DFT results

Within HSE, RhMg₂ (P-62m, No. 189) is found to have a calculated energy band gap of 0.00 eV.